First-principles data

We ran rVV10 on a sheet of CaOBr (space group C2/m) (3 layers) and found that its CBM depth below vacuum is 5.0 eV.

We ran PBEsol on a (100)-oriented tetragonal SrScSb surface (space group P4/nmm) (t_film = 4.5 Å) and found that its CBM depth below vacuum is 2.9 eV.